First-principles data

Within r²SCAN molecular dynamics, one impact of a neutral 5 eV F atom on amorphous SiO2 with 1.4 free OH per nm² (incident along the normal, aimed at a point 0.1 Å from the highest Si atom, on a line that passes 1.28 Å from O at the top and 1.96 Å from H 0.1 Å above the top, slab at 0 K) (remark: not checked against measurements; the total energy wasn't well conserved; one trajectory, not a mean; a learned potential made the glass) is found to have a kinetic energy of the OH ejected from the front of 0.31 eV and a rotational and vibrational kinetic energy of the OH ejected from the front (as it comes clear) of 0.01 eV.